Calculated properties

Crystal  Symmetry  Case  Method  Remark  Result
TaZrSr2O6  P4/mmm  lattice parameters set to Ba2ZrTaO6 values  GGA-PBEsol  -  density of states N(E) averaged over approximately E_F ± 0.2 eV 0.195 states/eV per atom
Sn2SSe  -  sheet, lattice parameters set to Ge2SSe values  HSE06@PBE  doubtful  ionization energy 4.53 eV
PtAs  P63/mmc  -  vdW-DF2  -  density of states N(E) averaged over approximately E_F ± 0.4 eV 0.602 states/eV per atom; highest Γ-point phonon frequency of the simulation cell 176.8 1/cm
AgInS2  R-3m  on the lattice of AgBiS2  GGA-PBEsol  doubtful  density of states N(E) averaged over approximately E_F ± 0.2 eV 0.122 states/eV per atom